Computed values

rev-vdW-DF2 gives a two-dimensional crystal of alpha-titanium trichloride (2-layer stack) a cleaving energy of 0.2 J m-2.
r2SCAN+D3(BJ) predicts that a two-dimensional crystal of PH₄I (P4/nmm) (3-layer stack) has a cleaving energy of 0.9 J m-2.
rVV10 predicts that a two-dimensional crystal of ZrPt₂Se₅Te (Cm) (1-layer) has a cleaving energy of 0.4 J m-2.
rVV10 predicts that a two-dimensional crystal of YFBr₂ (Immm) (3-layer stack) has a cleaving energy of 0.2 J m-2.
r2SCAN+D3(BJ) gives a two-dimensional crystal of Ac₂SiBr₂ (P-3m1) (3-layer stack) a cleaving energy of 0.2 J m-2.
r2SCAN+rVV10 gives a sheet of SrGe2As2 (R-3m) (1 layer) a cleaving energy of 0.8 J m-2.
HSE06+D3 predicts that a two-dimensional crystal of Sr₂TeBr₂ (R-3m) (1-layer) has a cleaving energy of 0.1 J m-2.
HSE06+D3 predicts that a two-dimensional crystal of CdAt₂ (R-3m) (1-layer) has a cleaving energy of 0.1 J m-2.
DFT-LDA predicts that a two-dimensional crystal of TaSe₂H (R3m) (2-layer stack) has a cleaving energy of 0.2 J m-2.
PET-MAD-S 1.6+D3(BJ) (machine-learned potential) predicts that a two-dimensional crystal of InSbSe₃ (P3m1) (2-layer stack) has a cleaving energy of 0.4 J m-2.
rVV10 gives a sheet of ScOBr (Pmmn) (3 layers) a cleaving energy of 0.3 J m-2.
r2SCAN+D3(BJ) gives a two-dimensional crystal of MgSc₂Br₆ (C2/m) (3-layer stack) a cleaving energy of 0.2 J m-2.
HSE06+D3 predicts that a two-dimensional crystal of SiAsS (P-1) (2-layer stack) has a cleaving energy of 0.2 J m-2.
PET-OMat-S+D3(BJ) (machine-learned potential) gives a two-dimensional crystal of SnTeS₄ (P2/m) (2-layer stack) a cleaving energy of 0.3 J m-2.
rVV10 predicts that a two-dimensional crystal of MoReS₄ (Pm) (2-layer stack) has a cleaving energy of 0.5 J m-2.
r2SCAN+D3(BJ) predicts that a sheet of ZrVS2Se2 (P2/m) (2 layers) has a cleaving energy of 0.4 J m-2.